{"compound": "cobalt disilicide", "space_group": "No. 225", "system": "vacancy-assisted hafnium migration, starting from Hf on Co's site and a vacancy of Co, whose lowest pair has Hf moved to Si's site", "method": "optB86b-vdW on r2SCAN geometries", "remark": "not checked against measurements; a structure wasn't relaxed in its final electronic state; the host rearranges differently round the pair and the lone vacancy", "solute-vacancy binding energy (positive if they attract) [eV]": 1.19}